crystal; symmetry; system; functional; longitudinal elastic constant supplied to AMSET [GPa]
monoclinic AuSi₂P₃; #9; temperature: 600, bands: hse06, carriers: electrons, doping: 19; strained cells' stresses (r²SCAN+rVV10); 177
orthorhombic GeAsSe; #52; -; strained cells' stresses (r²SCAN+rVV10); 51
B2O3; Pbcn; temperature: 300, bands: hse06, carriers: electrons, doping: 19; strained cells' stresses (r²SCAN); 392
Ag2Al2Te3S; C2; -; strained cells' stresses (r²SCAN+rVV10); 75
orthorhombic Cu₂SiTe₃; #62; temperature: 900, bands: hse06, carriers: holes, doping: 19; strained cells' stresses (r²SCAN); 73
orthorhombic KBaBiUO₇; #74; temperature: 900, carriers: electrons, doping: 19; DFT-r2SCAN; 163
LaCo4Sn3Sb9; R3; temperature: 300, bands: hse06, carriers: electrons, doping: 19; strained cells' stresses (r²SCAN+rVV10); 186
rhombohedral Na₆LaSb₃; #166; -; strained cells' stresses (r²SCAN); 57
orthorhombic BaCu₂O₄; #65; temperature: 900, bands: hse06, carriers: electrons, doping: 19; strained cells' stresses (r²SCAN); 108
Cu2S; P43212; temperature: 600, bands: hse06, carriers: holes, doping: 19; strained cells' stresses (r²SCAN); 146
Sr2SbI; R-3m; temperature: 900, bands: hse06, carriers: electrons, doping: 19; strained cells' stresses (r²SCAN+rVV10); 47
triclinic silicon sesquitelluride (Si₂Te₃); #1; temperature: 600, bands: hse06, carriers: electrons, doping: 19; strained cells' stresses (r²SCAN+rVV10); 26
cubic Ca₆PbN₂Se; #225; temperature: 600, bands: hse06, carriers: holes, doping: 19; strained cells' stresses (r²SCAN+rVV10); 132
LaSc3Te6; C2/m; temperature: 900, bands: hse06, carriers: electrons, doping: 19; strained cells' stresses (r²SCAN); 64
tetragonal AgCuO₂; #88; temperature: 600, bands: hse06, carriers: holes, doping: 19; strained cells' stresses (r²SCAN+U); 149
monoclinic KNaAl₂Sb₈; #6; -; strained cells' stresses (r²SCAN+rVV10); 48
monoclinic Pb₇Bi₄Te₁₁Se₂; #12; -; strained cells' stresses (r²SCAN+rVV10); 61
zinc rhodate spinel; -; temperature: 900, bands: hse06, carriers: electrons, doping: 19; strained cells' stresses (r²SCAN); 285
orthorhombic cadmium diarsenide (CdAs₂); #41; temperature: 300, bands: hse06, carriers: holes, doping: 19; strained cells' stresses (r²SCAN+rVV10); 82
orthorhombic MgNb₂Co₃Sb₃; #44; temperature: 600, bands: hse06, carriers: holes, doping: 19; strained cells' stresses (r²SCAN); 261
monoclinic Ca₂W₃O₈; #8; -; strained cells' stresses (r²SCAN+U); 229
tetragonal Pb₄MgSe₅; #79; temperature: 600, bands: hse06, carriers: electrons, doping: 19; strained cells' stresses (r²SCAN+rVV10); 86
monoclinic MgCd₂ZnAs₄; #4; temperature: 600, bands: hse06, carriers: electrons, doping: 19; strained cells' stresses (r²SCAN); 99
monoclinic AuSbTe; #15; temperature: 300, bands: hse06, carriers: holes, doping: 19; strained cells' stresses (r²SCAN+rVV10); 72